Calculated properties

formula; space group; method; result; measured
Li2Si6O13; C2; r²SCAN+rVV10; "density 2.40 g/cm³; E_coh 6.23 eV per atom"; -
NaMgAs; P63mc; r²SCAN+rVV10; "density 3.22 g/cm³; E_compound − E_competing phases 83 meV/atom; E_coh 2.70 eV per atom"; -
NaPdH; P213; DFT-r2SCAN; "density 5.62 g/cm³; E_compound − E_competing phases 96 meV/atom; E_coh 2.69 eV per atom"; -
Hg3I; P-62m; r²SCAN+rVV10; "density 9.15 g/cm³; E_compound − E_competing phases 143 meV/atom; E_coh 0.92 eV per atom; N(EF) 0.46 per eV per atom"; -
CaSiBr; P-6m2; r²SCAN+rVV10; "density 2.99 g/cm³; E_coh 4.10 eV per atom; N(EF) 0.228 per eV per atom"; -
CuPH2; P4222; r²SCAN+rVV10; "density 3.13 g/cm³; E_compound − E_competing phases 120 meV/atom; E_coh 3.04 eV per atom"; -
Mg3PdZn3Al2; P-62m; DFT-r2SCAN; "density 4.73 g/cm³; E_compound − E_competing phases 158 meV/atom; E_coh 2.49 eV per atom; N(EF) 0.32 per eV per atom"; -
Pd15Al16; Fm-3m; DFT-r2SCAN; "density 7.49 g/cm³; E_compound − E_competing phases 41 meV/atom; E_coh 4.70 eV per atom; N(EF) 0.30 per eV per atom"; -
Na5Bi4; Immm; r²SCAN+rVV10; "density 6.33 g/cm³; E_compound − E_competing phases 22 meV/atom; E_coh 2.15 eV per atom; N(EF) 0.27 per eV per atom"; -
RhPS; Pmn21; DFT-r2SCAN; "density 5.90 g/cm³; E_compound − E_competing phases 39 meV/atom; E_coh 4.76 eV per atom"; RhPS (pyrite type): density = 6.14 g/cm³ (298 K, X-ray density)
RbOCN; Ima2; r²SCAN+rVV10; "density 3.02 g/cm³; E_compound − E_competing phases -7 meV/atom; E_coh 5.16 eV per atom"; -
LaThN2Br; P3m1; DFT-r2SCAN; "density 7.21 g/cm³; E_compound − E_competing phases -57 meV/atom; E_coh 6.20 eV per atom"; -
Ba2PtSn; Amm2; DFT-r2SCAN; "density 6.90 g/cm³; E_compound − E_competing phases 90 meV/atom; E_coh 4.04 eV per atom; N(EF) 0.45 per eV per atom"; -
CuNi2InS4; I-42m; DFT-PBEsol; "density 4.95 g/cm³; N(EF) 0.64 per eV per atom"; -
LiPd; R-3m; DFT-r2SCAN; "density 6.86 g/cm³; E_compound − E_competing phases -47 meV/atom; E_coh 3.25 eV per atom; N(EF) 0.27 per eV per atom"; -
B2CN; P-4m2; DFT-r2SCAN; "density 3.15 g/cm³; N(EF) 0.14 per eV per atom"; -
Li2AuAlP2; Ibam; r²SCAN+rVV10; "density 4.99 g/cm³; E_compound − E_competing phases 124 meV/atom; E_coh 3.53 eV per atom"; -
ErSc3O6; I212121; DFT-r2SCAN; "density 5.30 g/cm³; E_compound − E_competing phases 17 meV/atom"; -
CaTiO3; R3c; DFT-PBEsol; density 4.03 g/cm³; CaTiO3 (Pnma): density = 4.1 g/cm³ (293 K)
Ti5SiSb2; I4/mcm; r²SCAN+rVV10; "density 6.20 g/cm³; E_compound − E_competing phases -43 meV/atom; E_coh 5.10 eV per atom; N(EF) 0.79 per eV per atom"; -
CaCd(SeCN)4; C2; DFT-r2SCAN; "density 3.20 g/cm³; E_compound − E_competing phases 318 meV/atom; E_coh 4.62 eV per atom"; -
Ti5Pb3O; P63/mcm; DFT-r2SCAN; "density 9.22 g/cm³; E_compound − E_competing phases 86 meV/atom; E_coh 4.52 eV per atom; N(EF) 0.67 per eV per atom"; -
CaRhSn2; Cmcm; DFT-r2SCAN; "density 7.11 g/cm³; E_compound − E_competing phases -32 meV/atom; E_coh 4.21 eV per atom; N(EF) 0.35 per eV per atom"; -
Na2MgGeO4; Pc; DFT-r2SCAN; "density 3.22 g/cm³; E_compound − E_competing phases -6 meV/atom; E_coh 4.60 eV per atom"; -
CeCu2P2; P-3m1; DFT-r2SCAN; "density 6.30 g/cm³; E_compound − E_competing phases -53 meV/atom; E_coh 4.57 eV per atom"; -
InIO4; Cmcm; r²SCAN+rVV10; "density 6.34 g/cm³; E_coh 3.59 eV per atom"; -
ErGa3; Pm-3m; DFT-r2SCAN; "density 8.42 g/cm³; E_compound − E_competing phases 14 meV/atom; N(EF) 0.40 per eV per atom"; -
Li4AgI; R-3m; optB86b-vdW; "density 3.55 g/cm³; N(EF) 0.36 per eV per atom"; -
V4MoO13; P1; DFT-r2SCAN; "density 3.61 g/cm³; E_compound − E_competing phases 19 meV/atom; E_coh 5.77 eV per atom"; -
SnVS2; P-6m2; r²SCAN+rVV10; "density 5.05 g/cm³; E_compound − E_competing phases 77 meV/atom; E_coh 4.51 eV per atom; N(EF) 0.30 per eV per atom"; -
Cs2LuF5; Amm2; DFT-r2SCAN; "density 5.44 g/cm³; E_coh 4.89 eV per atom"; -
3R-LiTiS2; -; DFT-r2SCAN; "density 3.04 g/cm³; E_compound − E_competing phases 7 meV/atom; E_coh 4.67 eV per atom; N(EF) 0.24 per eV per atom"; -